| compound | symmetry | case | method | result |
|---|---|---|---|---|
| Tl2La2Sb2O | Imm2 | - | MACE-MPA-0 (machine-learned potential) | bulk modulus 41 GPa |
| TaMo | R-3m | - | DFT (LDA) | density of states within about 0.4 eV of the Fermi level 0.802 states/eV per atom |
| KGeAsF₂ | P6̄m2 | at a pressure of 1.5 GPa | DFT-PBE | lattice constant a 4.204 Å; lattice constant c 6.733 Å; density 3.619 g/cm³; mean distance to the nearest neighbour 2.237 Å; mean distance from the F site to its first shell of neighbours 1.989 Å |
| ordered Hf₀.₇₅Zr₀.₂₅N | C2/m | - | DFT-r2SCAN | shortest distance from N to its first shell of neighbours 2.231 Å; longest distance from N to its first shell of neighbours 2.318 Å |